DFT results

DFT-PBEsol gives In4TeS (space group Cm) (1 + 1 superlattice) a mean distance from Te to its 6 nearest neighbours of 3.046 Å and a mean distance from S to its 6 nearest neighbours of 2.937 Å.
DFT-r2SCAN gives Zr4TeSe (space group C2/m) a mean distance from Te to its 6 nearest neighbours of 2.899 Å.
DFT-HSE06 gives PbSnTeSe (space group Pm) (1 + 1 superlattice) a mean distance from Te to its 6 nearest neighbours of 3.247 Å and a mean distance from Se to its 6 nearest neighbours of 3.199 Å.
DFT-PBEsol gives Sn6TeSe (space group Pmmm) (1 + 1 superlattice) a mean distance from Te to its 6 nearest neighbours of 3.094 Å.